Calculated properties

We ran HSE06 hybrid DFT on cubic silver iodide (AgI) [F-43m, cubic] and found that its theoretical direct gap Eg^dir is 2.50 eV and its theoretical band gap including spin-orbit coupling is 2.23 eV. In the lab, AgI (F-43m) shows a band gap of 2.8 eV (zincblende).